Computed values

HSE run on SiO2 on Si0.75Ge0.25(001) with the in-plane lattice parameter of the Si0.75Ge0.25 fixed to that of Si, Si dangling bond (backed by two Si and one Ge, a centre of the Pb family) with added OH near the interface, 0.9 Å into the Si0.75Ge0.25 from interface 1 (remark: one site in one model) finished: total spin moment in charge state 0 = 0.00 Bohr magnetons
HSE06 at r2SCAN's lattice run on bixbyite diindium trioxide in Ia-3, O_i–Ti_In, charge +1, C1 symmetry finished: d(O–O) at the defect = 1.430 Å
r²SCAN run on In-Ga-Zn oxide (amorphous, 1:4:1 metal atomic ratio), O atom (bonded to 3 Ga at 1.83 to 1.93 Å), defect-free, quenched sample 7 (remark: such values missed their lab check; a learned potential made the glass) finished: ¹⁷O C_Q = 6.10 MHz, quadrupolar asymmetry = 0.17
r²SCAN run on indium monophosphide in F-43m, Al on In's site at the P core of the 90° Shockley partial, Burgers vector 1/6⟨112⟩, line along ⟨110⟩, glide plane (111), core structure: glide set, with the double-period reconstruction, one defect per 16.7 Å of line finished: nearest-neighbor distance of Al at the dislocation core, charge state 0 = 2.36 Å, Löwdin charge on Al at the dislocation core in charge state 0 = 0.42 e, lowest-energy site to core center distance (q = 0) = 6.5 Å, excess Voronoi volume of its most stable site in the clean dislocation core, for charge state 0 = -3.4 %
harmonic transition-state theory on optB88-vdW//rev-vdW-DF2 run on the reaction BH3* + Br* → BH2* + HBr* on W(110) (remark: the same calculation in rev-vdW-DF2 missed its lab check on barriers; a lower path, on which other bonds change too, may exist) finished: log10(kf/s⁻¹) at 200 °C, per site at unit coverages = -13.8, log10(kf/s⁻¹) at 300 °C, per site at unit coverages = -8.8, log10(kf/s⁻¹) at 400 °C, per site at unit coverages = -5.4, log10 of the site-normalized backward rate constant in s⁻¹ at unit coverages, 300 °C = 8.5
HSE06 ΔSCF run on Al2O3/GaAs(001) stack (As-terminated substrate), As atom (bonded to 1 As at 2.48 Å, 2 Ga at 2.49 to 2.52 Å and 1 Al at 2.77 Å; 0.0 Å from the defect's centre; 1.0 Å into the GaAs from the interface) at an As dangling bond (backed by two Ga and one Al) (charge +1; 1.0 Å into the GaAs from the interface) in a stack (remark: atoms' shifts narrowly missed their lab check; one small model of the interface) finished: shift in the arsenic 3d core-electron binding energy from its mean inside the pristine GaAs = 0.46 eV
r²SCAN run on amorphous In-Zn oxide (In:Zn = 1:1), Zn atom (bonded to 5 O and 1 H; to 5 O without the defect; 2.13 Å from the defect) at interstitial H (charge -1; as H on metal; nearest metals Zn at 1.7 Å, Zn at 1.7 Å, Zn at 2.1 Å, In at 3.4 Å and Zn at 3.5 Å) (remark: not checked against measurements; a learned potential made the glass; usually not the lowest form at this charge; includes a lasting rearrangement of the glass; without the cell's charged background, about 0.2 eV higher per unit of positive charge; with the core hole its sign may differ) finished: Zn 1s binding energy shift without final-state effects, relative to the Zn average in the defect-free film = -0.10 eV, initial-state ΔBE(Zn 1s) vs. the same atom without the defect = -0.02 eV
r2SCAN+rVV10//rev-vdW-DF2 run on I adatom on the Al-terminated (10-11) surface of Ni2Al3 (remark: the same calculation in rev-vdW-DF2 missed its lab check on binding energies) finished: free energy of adsorption with harmonic vibrational contributions at 200 °C and 10 Pa = -2.47 eV, free energy of adsorption with harmonic vibrational contributions at 300 °C and 10 Pa = -2.27 eV, free energy of adsorption with harmonic vibrational contributions at 400 °C and 10 Pa = -2.07 eV
LC-ωPBE-D3(BJ)/SMD//B3LYP-D4 run on the aqueous cleavage of the Si-N bond of Si(OSiH3)3-NHSiH3 (a cluster model of silicon oxynitride) by water (helped by NH3), 3 further explicit waters, etchant at 1 mol/L, associative path (remark: this method missed its lab check; ωB97M-V's Si-N barriers are far below those from measured etch rates) finished: ΔG‡ at 25 °C (maximum rise in G from the reactants or any prior minimum) = 54.9 kJ mol⁻¹, log10 of the pseudo-first-order Eyring rate constant per bond in s⁻¹ at 25 °C and 1 mol/L etchant = 3.2
HSE06 + Boltzmann transport with a constant relaxation time run on vanadium diphosphide in C2/m, r2SCAN structure, axes b < c < a (remark: the same calculation in r2SCAN missed its lab check on Hall coefficients for a constant mean free path; its Fermi surface is small, so slight doping could change this greatly; a component's sign depends on the scattering that is assumed) finished: low-field ordinary Hall constant at 295 K, averaged over field directions (positive if hole-like) = -109 ×10⁻¹⁰ m³/C
PBEsol ΔSCF on r2SCAN+rVV10 geometries run on β-Si3N4(0001) with 6.0 NH2 and 6.0 NH per nm², O atom (in a molecule with no bond to the surface; bonded to C; accepting an H bond from N) of intact adsorbed tBuCOOH, coverage 0.67 per nm² (remark: not checked against measurements) finished: core-level O 1s binding-energy shift (relative to O bonded to C in gaseous tBuCOOH) = -2.22 eV
HSE run on antiferrodistortive strontium titanium trioxide, Ir_Ti, net spin 2 μB at charge +1 and 1 μB at charge 0 (remark: depends on the cell's size; may include a distortion of the host itself; such energies were too low in their lab check) finished: classical (Franck-Condon) emission energy for radiative electron capture at charge +1 = 0.83 eV, vertical photoionization energy for electron emission from charge state 0 = 2.59 eV, vertical optical emission energy, defect to valence band, charge 0 before capture = 0.77 eV, vertical hole photoionization energy of the defect in charge state +1 = 2.53 eV
r2SCAN ΔSCF on HSE06 geometries run on HfO2/SiO2 gate stack on Si(110), Si atom (bonded to 4 O at 1.58 to 1.68 Å; 2.8 Å from the defect's centre; 1.5 Å into the amorphous SiO2 from the SiO2/HfO2 interface nearest the channel's upper face) at an O vacancy (charge +2; 0.6 Å into the amorphous SiO2 from the SiO2/HfO2 interface nearest the channel's upper face) in a stack (remark: atoms' shifts narrowly missed their lab check; one small model of the interface; includes a wider rearrangement of the stack; the frozen core made Si's shifts 12% too large in test molecules) finished: defect-induced shift in the Si 2p binding energy of the same atom = 1.12 eV
r2SCAN+rVV10 run on initially bare α-Al2O3(1-102), after replacing 8.2 O per nm² by S, 1.22 nm² cell (remark: a rebuilt layer, which a real surface needn't reach) finished: mean Bader charge of lifted surface Al bonded to 3 S from the added atoms, before modification = 2.58 e, mean Bader charge after the modification, lifted surface Al bonded to 3 S of the added atoms = 2.41 e, avg. Al–O backbond length, pre-modification (only bonds left intact, raised surface Al with 3 added S attached) = 1.772 Å, average post-modification Al–O bond distance over the unbroken backbonds of lifted surface Al coordinated to 3 added S = 1.881 Å
r²SCAN run on magnesium aluminium oxide spinel, Ta_i (remark: the spin is unsure; a lower state may be missing) finished: number of unpaired electrons in the +5 charge state = 0.0, number of unpaired electrons in the +4 charge state = 1, number of unpaired electrons in the +3 charge state = 2, number of unpaired electrons in the +2 charge state = 3, number of unpaired electrons in the +1 charge state = 2, number of unpaired electrons in the 0 charge state = 1
rev-vdW-DF2 run on reaction MoO2(acac)2* → MoO(acac)2* + O* on Mo(110) precovered with 9.1 NH per nm², 1.75 nm² cell, acac: acetylacetonate (remark: this method missed its lab check on clean surfaces' barriers; the layer has a lower arrangement that the search missed; the barrier may be too high, as the path starts above the reactants' lowest state; the layer rearranges into a higher form than its reference, and a lower one may exist; it binds differently on the clean surface) finished: change in apparent activation energy relative to the clean surface, both measured from the gas phase = 3.34 eV